Relaxed structures from a DFT study of interstitial C near the interface of nitrided SiO2 on the polar faces of 4H-SiC

They can include metastable forms and reference structures, such as a clean host or a free molecule. Learned potentials proposed many of the starting structures, and made any amorphous part.

A periodic cell (C84H3N13O62Si122), relaxed in r2SCAN:
284
Lattice="11.0972 0 0 -0.4268 11.089 0 -0.4669 -0.38 26.8402" pbc="T T T"
C 7.981 0.705 0.526
C 2.015 2.057 0.707
C 3.287 7.287 0.694
C 0.21 7.944 0.682
C 10.126 2.943 0.771
C 6.339 6.518 0.756
N 4.98 1.374 0.893
C 1.211 5.056 0.862
N 8.373 8.791 0.882
N 5.406 9.568 0.867
N 2.448 10.242 0.934
N 10.551 10.957 0.862
N 7.085 3.612 0.951
N 4.188 4.284 0.972
N 9.248 5.835 0.986
Si 7.106 10.014 1.249
Si 1.574 0.316 1.347
Si 9.742 1.132 1.272
Si 6.655 1.903 1.313
Si 5.027 7.855 1.281
Si 1.992 8.546 1.329
Si 10.049 9.285 1.285
Si 3.744 2.587 1.354
Si 0.752 3.33 1.419
Si 8.775 4.143 1.407
Si 5.839 4.778 1.434
Si 2.94 5.513 1.424
Si 8.048 7.082 1.401
Si 4.133 10.757 1.353
Si -0.163 6.248 1.461
C 1.579 0.369 3.241
C 9.707 1.133 3.154
C 6.647 1.848 3.189
C 4.993 7.777 3.199
C 1.992 8.49 3.227
C 10.129 9.233 3.2
C 7.134 10.038 3.187
C 4.138 10.731 3.246
C 3.695 2.594 3.253
C 0.735 3.332 3.292
C 8.829 4.087 3.265
C 5.853 4.833 3.305
C 2.877 5.563 3.294
C -0.124 6.279 3.315
C 7.978 7.062 3.276
Si 8.321 2.32 3.803
Si 8.849 10.492 3.847
Si 6.277 0.147 3.864
Si 3.284 0.869 3.882
Si 0.294 1.595 3.859
Si 5.409 3.099 3.888
Si 2.436 3.828 3.907
Si 10.524 4.55 3.911
Si 7.556 5.33 3.928
Si 4.577 6.068 3.902
Si 1.584 6.782 3.903
Si 9.69 7.533 3.9
Si 6.7 8.309 3.856
Si 3.707 9.007 3.858
Si 0.722 9.731 3.866
C 8.545 1.667 5.534
C 8.026 2.918 5.634
C 6.264 0.155 5.776
C 3.296 0.874 5.785
C 0.336 1.576 5.766
C 5.327 3.141 5.785
C 2.397 3.841 5.795
C 10.517 4.562 5.805
C 7.502 5.47 5.814
C 4.552 6.084 5.792
C 1.58 6.79 5.798
C 9.698 7.493 5.793
C 6.672 8.331 5.768
C 3.707 9.01 5.771
C 0.741 9.719 5.773
C 8.894 10.324 5.766
Si 1.609 0.348 6.396
Si 9.85 0.872 6.45
Si 6.545 1.895 6.406
Si 3.661 2.615 6.416
Si 0.697 3.322 6.408
Si 5.824 4.866 6.418
Si 2.858 5.565 6.413
Si -0.124 6.288 6.412
Si 7.959 7.131 6.423
Si 4.987 7.798 6.414
Si 2.014 8.507 6.421
Si 10.157 9.173 6.421
Si 7.14 10.014 6.402
Si 4.133 10.727 6.413
Si 8.781 4.317 6.486
C 1.59 0.362 8.284
C 9.707 1.09 8.296
C 6.71 1.887 8.283
C 3.718 2.611 8.296
C 0.728 3.336 8.29
C 8.825 4.131 8.325
C 5.839 4.839 8.312
C 2.872 5.567 8.297
C -0.13 6.311 8.297
C 7.981 7.072 8.324
C 4.991 7.788 8.311
C 2.011 8.513 8.326
C 10.134 9.249 8.322
C 7.129 10.008 8.301
C 4.141 10.735 8.313
Si 7.986 0.637 8.925
Si 4.99 1.377 8.939
Si 2.026 2.079 8.897
Si 10.092 2.847 8.862
Si 7.122 3.618 8.941
Si 1.161 5.097 8.898
Si 6.272 6.564 8.95
Si 5.423 9.504 8.948
Si -0.099 -0.119 8.962
Si 4.137 4.336 8.951
Si 9.272 5.841 8.966
Si 3.29 7.283 8.961
Si 0.303 8.02 8.967
Si 8.417 8.788 8.953
Si 2.435 10.237 8.962
C 10.082 2.844 10.716
C 7.985 0.648 10.827
C 4.994 1.377 10.834
C 2.04 2.074 10.758
C 7.134 3.609 10.835
C 1.163 5.112 10.761
C 6.276 6.557 10.848
C 8.417 8.795 10.848
C -0.103 -0.094 10.859
C 4.145 4.337 10.862
C 9.273 5.822 10.86
C 3.281 7.277 10.871
C 0.285 8.023 10.876
C 5.416 9.494 10.851
C 2.426 10.236 10.875
Si 0.728 3.341 11.162
Si 9.708 1.153 11.442
Si 6.699 1.885 11.447
Si 8.864 4.076 11.445
Si 1.593 0.401 11.518
Si 3.702 2.61 11.469
Si 5.862 4.834 11.487
Si 2.844 5.548 11.499
Si -0.117 6.285 11.509
Si 7.988 7.064 11.455
Si 4.987 7.762 11.502
Si 1.989 8.503 11.502
Si 10.122 9.286 11.495
Si 7.119 10.013 11.463
Si 4.143 10.735 11.47
C 0.731 3.336 12.887
C 9.724 1.18 13.342
C 6.683 1.895 13.317
C 7.996 7.071 13.319
C 3.688 2.62 13.379
C 8.9 4.061 13.367
C 5.904 4.843 13.402
C 2.825 5.512 13.439
C 4.969 7.735 13.426
C 1.97 8.495 13.387
C 10.114 9.321 13.403
C 7.11 10.022 13.351
C 4.138 10.724 13.362
C 1.593 0.425 13.508
C -0.126 6.262 13.461
Si 0.357 1.847 13.912
Si 8.406 2.369 13.935
Si 2.212 3.744 13.901
Si -0.375 4.391 13.916
Si 7.662 5.342 13.938
Si 3.685 8.995 13.943
Si 6.256 0.172 13.957
Si 3.335 0.898 14.02
Si 5.422 3.138 13.999
Si 9.677 7.593 13.975
Si 6.698 8.278 13.986
Si 8.805 10.564 13.957
Si 4.552 5.974 14.066
Si 1.569 6.742 14.099
Si 0.72 9.753 14.088
C 0.734 3.307 15.209
H 6.708 8.277 15.468
O 3.64 0.98 15.645
O 8.389 2.202 15.576
O 7.955 5.462 15.553
O 3.491 8.958 15.568
O 8.556 10.75 15.593
N 6.302 0.421 15.701
O 4.554 5.694 15.708
N 9.506 7.787 15.686
N 5.377 3.115 15.76
N 0.739 9.44 15.836
N 1.638 6.808 15.877
Si 7.924 0.765 16.206
Si 5.06 1.477 16.306
H 0.721 3.281 16.298
Si 2.139 8.45 16.31
Si 8.99 6.33 16.447
Si 5.013 4.507 16.742
O 10.363 5.456 16.713
Si -0.62 8.787 16.715
Si 0.616 6.268 17.192
O 6.128 5.177 17.723
O 0.033 7.697 17.739
O 7.918 0.878 17.784
O 3.913 3.944 17.836
O 8.228 6.78 17.769
O 2.599 8.431 17.837
O 9.755 9.701 17.838
O 4.911 1.532 17.923
Si 6.876 6.355 18.535
O 1.166 5.665 18.616
O 5.955 7.681 18.692
O 0.288 0.659 18.829
Si 3.998 2.605 18.763
O 2.518 2 18.978
Si 10.012 10.483 19.226
Si 7.622 0.395 19.289
O 6.033 10.346 19.332
Si 2.473 8.862 19.374
O 2.081 10.431 19.384
Si 1.726 0.748 19.578
Si 5.54 8.841 19.748
O 9.008 -0.223 19.802
O 7.435 5.816 19.945
Si 0.686 6.382 20.034
O 3.952 8.784 20.009
O 7.405 1.746 20.143
O 10.144 6.223 20.121
O 1.435 7.843 20.105
O 4.63 2.833 20.223
O -0.375 9.812 20.558
Si 8.807 5.529 20.759
O 8.928 3.9 20.871
O 6.238 8.442 21.143
O 1.414 0.869 21.178
Si 7.919 2.716 21.348
O 1.198 5.651 21.391
Si 5.128 2.626 21.744
Si 0.21 10.672 21.83
O 6.55 3.39 21.917
O 5.431 1.077 22.139
O 8.574 6.151 22.222
O 7.589 10.429 22.154
O 8.658 1.836 22.494
Si 6.603 9.207 22.503
O 10.523 0.036 22.773
O 3.983 3.124 22.753
O 1.264 9.9 22.791
Si 8.969 0.326 22.997
Si 1.295 5.785 22.996
O 5.3 9.811 23.236
O 2.35 6.926 23.439
Si 5.274 0.241 23.518
Si 7.729 6.617 23.496
O 7.331 8.17 23.46
O 1.831 4.378 23.553
O 6.4 5.707 23.666
O -0.099 6.136 23.722
O 3.713 0.231 23.854
Si 3.184 3.665 24.041
Si 2.036 10.358 24.15
O 8.618 0.006 24.561
O 4.592 7.321 24.686
O 6.136 0.872 24.757
O 4.202 4.682 24.781
Si 5.298 5.864 24.828
O 8.638 6.544 24.81
Si 2.995 7.527 24.786
O 2.579 9.063 24.925
O 1.504 0.131 25.115
O 2.648 2.534 25.066
Si 10.128 6.054 25.087
O -0.055 2.159 25.185
O 8.267 2.367 25.325
O 9.983 4.47 25.438
Si 7.596 0.866 25.497
Si 1.418 1.652 25.671
Si 9.733 2.912 25.797
O 2.533 6.703 26.115
O -0.276 7.141 26.111
O 6.131 5.87 26.206
H 0.788 4.68 26.611

A periodic cell (C84H3N13O62Si122, net moment 2 μB), relaxed in r2SCAN:
284
Lattice="11.0972 0 0 -0.4268 11.089 0 -0.4669 -0.38 26.8402" pbc="T T T"
C 7.998 0.683 0.504
C 2.037 2.037 0.7
C 3.307 7.266 0.692
C 0.235 7.914 0.676
C 10.143 2.92 0.758
C 6.356 6.5 0.757
N 10.6 10.911 0.803
N 5.009 1.357 0.901
N 7.1 3.597 0.946
C 1.228 5.033 0.857
N 8.394 8.77 0.877
N 5.425 9.546 0.861
N 2.484 10.217 0.928
N 4.205 4.266 0.971
N 9.265 5.814 0.986
Si 9.786 1.077 1.202
Si 7.122 9.993 1.238
Si 1.606 0.287 1.327
Si 6.682 1.888 1.315
Si 5.044 7.836 1.282
Si 2.017 8.524 1.329
Si 10.079 9.255 1.263
Si 3.765 2.569 1.354
Si 0.769 3.308 1.412
Si 8.786 4.128 1.395
Si 5.852 4.761 1.435
Si 2.955 5.494 1.423
Si 8.064 7.063 1.399
Si 4.161 10.736 1.356
Si -0.143 6.224 1.462
C 9.769 1.044 3.055
C 1.609 0.344 3.222
C 6.72 1.848 3.206
C 5.006 7.761 3.199
C 2.013 8.473 3.226
C 10.156 9.202 3.183
C 7.147 10.021 3.178
C 4.17 10.722 3.248
C 3.72 2.575 3.252
C 0.745 3.31 3.285
C 8.832 4.067 3.266
C 5.861 4.817 3.307
C 2.888 5.545 3.292
C -0.112 6.254 3.316
C 7.991 7.043 3.274
Si 8.496 2.258 3.65
Si 0.33 1.565 3.843
Si 8.873 10.449 3.803
Si 6.304 0.149 3.879
Si 3.307 0.851 3.881
Si 5.432 3.081 3.901
Si 2.449 3.812 3.908
Si 10.532 4.527 3.925
Si 7.56 5.316 3.924
Si 4.585 6.055 3.906
Si 1.596 6.766 3.905
Si 9.704 7.513 3.896
Si 6.711 8.295 3.856
Si 3.726 8.997 3.862
Si 0.743 9.714 3.86
C 8.798 1.959 5.375
C 8.886 10.372 5.729
C 6.29 0.187 5.796
C 3.317 0.865 5.782
C 0.401 1.558 5.753
C 5.307 3.142 5.792
C 2.391 3.842 5.794
C 10.499 4.551 5.816
C 7.5 5.444 5.807
C 4.554 6.084 5.795
C 1.579 6.783 5.799
C 9.695 7.504 5.789
C 6.681 8.334 5.767
C 3.715 9.011 5.774
C 0.747 9.714 5.766
C 7.986 2.769 6.112
Si 1.637 0.338 6.395
Si 9.865 0.933 6.362
Si 3.651 2.613 6.415
Si 0.698 3.315 6.405
Si 5.815 4.856 6.424
Si 2.857 5.562 6.416
Si -0.13 6.288 6.416
Si 7.959 7.123 6.421
Si 4.991 7.799 6.418
Si 2.016 8.503 6.42
Si 10.15 9.198 6.408
Si 7.144 10.034 6.401
Si 4.155 10.731 6.417
Si 6.482 1.914 6.533
Si 8.771 4.31 6.525
C 9.674 1.119 8.235
C 1.581 0.364 8.282
C 3.699 2.61 8.302
C 0.714 3.341 8.289
C 5.829 4.839 8.318
C 2.863 5.568 8.299
C -0.141 6.32 8.299
C 7.972 7.078 8.324
C 4.985 7.791 8.314
C 2.002 8.515 8.324
C 10.118 9.263 8.308
C 7.121 10.015 8.3
C 4.128 10.735 8.321
C 6.634 1.875 8.393
C 8.814 4.164 8.369
Si -0.124 -0.098 8.934
Si 7.963 0.648 8.927
Si 2.009 2.085 8.898
Si 10.072 2.86 8.859
Si 1.149 5.101 8.898
Si 8.405 8.797 8.949
Si 4.945 1.37 8.992
Si 7.104 3.62 8.971
Si 4.124 4.335 8.957
Si 9.263 5.858 8.988
Si 6.263 6.566 8.953
Si 3.281 7.286 8.962
Si 0.291 8.03 8.961
Si 5.413 9.509 8.952
Si 2.422 10.236 8.964
C 10.066 2.848 10.717
C -0.125 -0.083 10.842
C 7.974 0.653 10.832
C 2.022 2.08 10.761
C 1.149 5.118 10.762
C 8.402 8.8 10.845
C 4.959 1.376 10.874
C 7.118 3.618 10.858
C 4.131 4.339 10.87
C 9.262 5.835 10.876
C 6.264 6.561 10.853
C 3.269 7.282 10.872
C 0.271 8.032 10.872
C 5.402 9.501 10.857
C 2.41 10.239 10.878
Si 0.711 3.346 11.164
Si 9.692 1.159 11.444
Si 1.574 0.406 11.512
Si 6.68 1.888 11.456
Si 3.679 2.615 11.487
Si 8.85 4.083 11.453
Si 5.847 4.84 11.499
Si 2.83 5.553 11.503
Si -0.129 6.295 11.513
Si 7.974 7.072 11.462
Si 4.974 7.767 11.506
Si 1.974 8.507 11.502
Si 10.107 9.296 11.487
Si 7.107 10.019 11.465
Si 4.122 10.735 11.486
C 0.716 3.344 12.89
C 9.711 1.186 13.344
C 6.669 1.898 13.325
C 7.981 7.078 13.325
C 3.669 2.627 13.394
C 8.887 4.066 13.373
C 5.888 4.848 13.412
C 2.811 5.518 13.444
C 4.955 7.738 13.43
C 1.956 8.5 13.388
C 10.101 9.328 13.398
C 7.097 10.026 13.354
C 4.122 10.724 13.374
C 1.577 0.43 13.507
C -0.138 6.269 13.465
Si 0.342 1.853 13.914
Si 8.392 2.373 13.94
Si 2.195 3.752 13.909
Si -0.39 4.398 13.92
Si 7.648 5.348 13.943
Si 3.672 8.997 13.949
Si 6.242 0.175 13.963
Si 3.319 0.902 14.027
Si 5.408 3.143 14.006
Si 9.664 7.6 13.974
Si 6.683 8.283 13.992
Si 8.792 10.569 13.957
Si 4.538 5.979 14.074
Si 1.556 6.749 14.101
Si 0.706 9.758 14.087
C 0.718 3.313 15.212
H 6.691 8.284 15.473
O 8.378 2.205 15.581
O 7.944 5.467 15.558
O 3.479 8.958 15.573
O 8.545 10.752 15.593
N 6.291 0.422 15.708
O 3.627 0.982 15.653
O 4.541 5.697 15.716
N 9.496 7.793 15.687
N 5.366 3.117 15.767
N 0.727 9.446 15.836
N 1.628 6.814 15.879
Si 7.914 0.767 16.208
Si 5.048 1.478 16.311
H 0.703 3.287 16.301
Si 2.126 8.456 16.313
Si 8.982 6.335 16.447
Si 5.005 4.51 16.747
O 10.355 5.461 16.713
Si -0.631 8.792 16.715
Si 0.607 6.274 17.192
O 6.125 5.175 17.725
O 0.024 7.702 17.742
O 7.912 0.875 17.787
O 3.907 3.948 17.844
O 8.226 6.782 17.774
O 2.587 8.441 17.84
O 9.743 9.706 17.838
O 4.903 1.532 17.928
Si 6.876 6.351 18.538
O 1.165 5.669 18.611
O 5.954 7.676 18.697
O 0.297 0.654 18.826
Si 3.997 2.61 18.769
O 2.519 2.006 18.996
Si 10.014 10.485 19.224
Si 7.624 0.394 19.292
O 6.041 10.338 19.343
Si 2.473 8.864 19.38
O 2.09 10.435 19.402
Si 1.728 0.75 19.587
O 9.017 -0.207 19.808
Si 5.541 8.835 19.753
O 7.439 5.808 19.946
Si 0.691 6.38 20.033
O 3.953 8.779 20.01
O 7.402 1.747 20.143
O 10.15 6.218 20.125
O 1.437 7.842 20.109
O 4.641 2.841 20.224
O -0.374 9.806 20.553
Si 8.812 5.524 20.759
O 8.935 3.896 20.874
O 6.233 8.427 21.149
O 1.406 0.867 21.185
Si 7.927 2.711 21.348
O 1.211 5.642 21.385
Si 5.139 2.621 21.742
Si 0.212 10.661 21.828
O 6.561 3.382 21.927
O 5.437 1.069 22.128
O 7.593 10.414 22.145
O 8.581 6.147 22.222
O 8.669 1.822 22.486
Si 6.606 9.195 22.505
O 10.527 0.014 22.779
O 3.994 3.114 22.754
O 1.27 9.886 22.783
Si 8.973 0.311 22.987
Si 1.309 5.774 22.989
O 5.308 9.806 23.24
O 2.365 6.912 23.437
Si 5.278 0.237 23.508
Si 7.74 6.611 23.499
O 7.336 8.162 23.465
O 1.841 4.367 23.55
O 6.415 5.694 23.67
O -0.087 6.126 23.712
O 3.717 0.223 23.84
Si 3.195 3.655 24.038
Si 2.045 10.344 24.14
O 8.615 -0.007 24.551
O 6.136 0.877 24.746
O 4.608 7.31 24.686
O 4.212 4.672 24.781
Si 5.311 5.852 24.828
O 8.655 6.54 24.81
Si 3.01 7.515 24.783
O 2.594 9.052 24.915
O 1.517 0.117 25.11
O 2.662 2.523 25.064
Si 10.144 6.041 25.078
O -0.039 2.145 25.178
O 8.279 2.355 25.317
O 9.995 4.457 25.427
Si 7.597 0.858 25.482
Si 1.434 1.638 25.664
Si 9.747 2.899 25.785
O 2.549 6.692 26.113
O -0.249 7.115 26.107
O 6.144 5.853 26.207
H 0.804 4.664 26.607

A periodic cell (C84H3N13O62Si122, charge -1, net moment 1 μB), relaxed in r2SCAN:
284
Lattice="11.0972 0 0 -0.4268 11.089 0 -0.4669 -0.38 26.8402" pbc="T T T"
C 7.999 0.685 0.505
C 2.038 2.041 0.705
C 3.308 7.271 0.7
C 0.235 7.921 0.683
C 10.144 2.922 0.759
C 6.355 6.504 0.766
N 10.599 10.918 0.805
N 5.011 1.362 0.906
C 1.227 5.037 0.863
N 8.395 8.775 0.878
N 5.425 9.55 0.866
N 2.482 10.223 0.93
N 7.105 3.598 0.953
N 4.207 4.271 0.973
N 9.267 5.821 0.983
Si 9.777 1.086 1.228
Si 7.125 9.999 1.25
Si 1.6 0.292 1.338
Si 6.69 1.887 1.337
Si 5.045 7.841 1.295
Si 2.017 8.531 1.335
Si 10.077 9.265 1.273
Si 3.769 2.573 1.368
Si 0.767 3.31 1.422
Si 8.792 4.128 1.411
Si 5.857 4.761 1.449
Si 2.957 5.495 1.43
Si 8.066 7.067 1.41
Si 4.16 10.745 1.365
Si -0.145 6.23 1.47
C 9.739 1.072 3.068
C 1.601 0.353 3.23
C 6.722 1.841 3.211
C 5.005 7.766 3.206
C 2.012 8.479 3.23
C 10.151 9.214 3.19
C 7.147 10.025 3.183
C 3.723 2.583 3.259
C 0.744 3.312 3.29
C 8.848 4.086 3.262
C 5.863 4.82 3.314
C 2.887 5.549 3.297
C -0.112 6.266 3.32
C 7.988 7.047 3.279
C 4.164 10.726 3.253
Si 8.457 2.317 3.789
Si 8.87 10.48 3.811
Si 6.305 0.155 3.877
Si 3.302 0.862 3.885
Si 0.301 1.569 3.853
Si 5.454 3.084 3.93
Si 2.447 3.811 3.912
Si 10.531 4.532 3.922
Si 7.562 5.305 3.947
Si 4.587 6.056 3.91
Si 1.594 6.771 3.907
Si 9.697 7.522 3.899
Si 6.714 8.302 3.86
Si 3.725 9.004 3.865
Si 0.738 9.722 3.862
C 8.864 1.966 5.478
C 7.84 2.892 5.746
C 8.889 10.378 5.74
C 6.291 0.21 5.791
C 3.315 0.87 5.787
C 0.405 1.551 5.766
C 5.247 3.166 5.808
C 2.365 3.85 5.798
C 10.475 4.552 5.81
C 7.474 5.502 5.818
C 4.541 6.098 5.798
C 1.569 6.787 5.801
C 9.69 7.511 5.792
C 6.674 8.36 5.771
C 3.712 9.022 5.777
C 0.746 9.716 5.77
Si 1.64 0.338 6.395
Si 9.879 0.925 6.422
Si 3.625 2.623 6.42
Si 0.674 3.316 6.398
Si 5.804 4.866 6.421
Si 2.848 5.566 6.411
Si -0.146 6.28 6.407
Si 7.95 7.148 6.424
Si 4.988 7.809 6.413
Si 2.014 8.505 6.417
Si 10.149 9.201 6.405
Si 7.143 10.058 6.395
Si 4.164 10.747 6.409
Si 6.509 1.976 6.47
Si 8.703 4.275 6.451
C 1.587 0.358 8.288
C 9.697 1.095 8.287
C 6.663 1.876 8.35
C 3.696 2.609 8.309
C 0.713 3.335 8.29
C 8.809 4.129 8.316
C 5.826 4.84 8.321
C 2.861 5.567 8.299
C -0.142 6.312 8.294
C 7.973 7.079 8.329
C 4.986 7.792 8.314
C 2.004 8.512 8.325
C 10.124 9.257 8.313
C 7.126 10.015 8.302
C 4.135 10.735 8.318
Si 7.971 0.646 8.922
Si 2.009 2.08 8.897
Si 10.072 2.851 8.852
Si 7.109 3.612 8.941
Si 1.147 5.095 8.89
Si 6.263 6.564 8.947
Si 8.409 8.794 8.947
Si 5.418 9.51 8.945
Si -0.111 -0.112 8.951
Si 4.966 1.374 8.963
Si 4.125 4.333 8.951
Si 9.258 5.833 8.953
Si 3.282 7.283 8.956
Si 0.291 8.021 8.955
Si 2.43 10.235 8.958
C 10.068 2.845 10.716
C 7.976 0.649 10.833
C 2.024 2.074 10.764
C 7.121 3.613 10.844
C 1.152 5.112 10.759
C 8.408 8.797 10.848
C -0.114 -0.093 10.857
C 4.969 1.375 10.859
C 4.132 4.336 10.868
C 9.261 5.822 10.856
C 6.265 6.558 10.851
C 3.271 7.278 10.872
C 0.274 8.024 10.872
C 5.407 9.497 10.855
C 2.416 10.234 10.878
Si 0.712 3.341 11.159
Si 9.697 1.154 11.437
Si 6.685 1.886 11.445
Si 8.85 4.077 11.441
Si 7.979 7.065 11.449
Si 1.581 0.4 11.513
Si 3.685 2.609 11.475
Si 5.851 4.835 11.486
Si 2.832 5.548 11.495
Si -0.13 6.286 11.498
Si 4.977 7.764 11.499
Si 1.978 8.502 11.497
Si 10.112 9.288 11.487
Si 7.111 10.016 11.46
Si 4.129 10.734 11.475
C 0.719 3.338 12.887
C 9.715 1.181 13.344
C 6.672 1.895 13.321
C 7.986 7.072 13.319
C 3.674 2.622 13.389
C 8.889 4.062 13.368
C 5.892 4.844 13.407
C 2.814 5.513 13.441
C 4.958 7.735 13.428
C 1.959 8.495 13.388
C 10.104 9.321 13.402
C 7.101 10.022 13.353
C 4.126 10.722 13.37
C 1.583 0.426 13.512
C -0.137 6.263 13.459
Si 0.346 1.848 13.911
Si 8.395 2.369 13.933
Si 2.199 3.746 13.903
Si -0.388 4.392 13.912
Si 7.651 5.342 13.935
Si 3.676 8.994 13.943
Si 6.246 0.171 13.956
Si 3.324 0.898 14.023
Si 5.411 3.139 13.997
Si 9.667 7.593 13.969
Si 6.688 8.278 13.984
Si 8.796 10.564 13.953
Si 4.541 5.975 14.065
Si 1.558 6.742 14.094
Si 0.709 9.754 14.084
C 0.721 3.31 15.209
H 6.7 8.275 15.466
O 8.38 2.202 15.577
O 7.945 5.462 15.554
O 3.483 8.954 15.571
O 8.549 10.748 15.593
N 6.294 0.418 15.704
O 3.631 0.979 15.652
O 4.545 5.695 15.712
N 9.501 7.784 15.685
N 5.37 3.114 15.763
N 0.73 9.441 15.838
N 1.627 6.808 15.878
Si 7.917 0.763 16.201
Si 5.053 1.475 16.305
H 0.706 3.285 16.299
Si 2.128 8.45 16.307
Si 8.983 6.329 16.442
Si 5.007 4.506 16.739
O 10.354 5.454 16.721
Si -0.627 8.784 16.712
Si 0.608 6.269 17.191
O 6.123 5.172 17.725
O 0.025 7.696 17.743
O 7.915 0.873 17.781
O 3.909 3.944 17.84
O 8.225 6.777 17.769
O 2.588 8.435 17.836
O 9.745 9.698 17.838
O 4.907 1.529 17.924
Si 6.876 6.348 18.534
O 1.164 5.666 18.614
O 5.955 7.674 18.693
O 0.298 0.65 18.819
Si 3.999 2.605 18.763
O 2.52 2.001 18.986
Si 10.015 10.481 19.22
Si 7.625 0.393 19.285
O 6.042 10.337 19.336
Si 2.473 8.86 19.374
O 2.091 10.431 19.396
Si 1.729 0.746 19.58
Si 5.543 8.834 19.749
O 9.017 -0.209 19.801
O 7.437 5.809 19.944
Si 0.688 6.379 20.034
O 3.954 8.777 20.005
O 7.403 1.747 20.135
O 10.146 6.219 20.123
O 1.437 7.841 20.106
O 4.637 2.835 20.22
O -0.373 9.808 20.552
Si 8.809 5.523 20.759
O 8.932 3.894 20.867
O 6.235 8.429 21.144
O 1.405 0.869 21.176
Si 7.923 2.709 21.343
O 1.204 5.647 21.388
Si 5.135 2.62 21.741
Si 0.211 10.665 21.828
O 6.557 3.385 21.915
O 5.441 1.07 22.125
O 7.597 10.412 22.138
O 8.578 6.143 22.221
O 8.663 1.821 22.479
Si 6.609 9.195 22.503
O 3.989 3.115 22.748
O 10.523 0.021 22.772
O 1.271 9.893 22.78
Si 8.968 0.312 22.991
Si 1.303 5.777 22.996
O 5.309 9.808 23.232
O 2.355 6.917 23.439
Si 5.283 0.239 23.511
O 1.841 4.367 23.543
Si 7.741 6.607 23.504
O 7.338 8.158 23.457
O 6.417 5.691 23.672
O -0.094 6.124 23.716
O 3.719 0.226 23.829
Si 3.193 3.655 24.039
Si 2.047 10.351 24.141
O 8.608 -0.012 24.547
O 6.143 0.877 24.742
O 4.606 7.309 24.658
O 4.212 4.673 24.771
Si 5.309 5.855 24.831
O 8.657 6.542 24.81
Si 3.011 7.518 24.783
O 2.599 9.056 24.906
O 1.518 0.123 25.103
O 2.66 2.521 25.057
Si 10.144 6.04 25.091
O -0.036 2.149 25.176
O 8.286 2.35 25.309
O 9.992 4.454 25.421
Si 7.6 0.856 25.497
Si 1.433 1.641 25.676
Si 9.748 2.897 25.796
O 2.561 6.698 26.113
O -0.249 7.12 26.108
O 6.133 5.867 26.208
H 0.802 4.665 26.613
